Simulation summary

RbScO2 (space group I-42d, #122) was studied in PBEsol, where its enthalpy of formation equals -2.76 eV per atom. ordered Mo0.75W0.25O3 (space group Cm, #8) (at 2 GPa) was studied in DD-r2SCANH, where its computed minimum direct band gap equals 2.867 eV.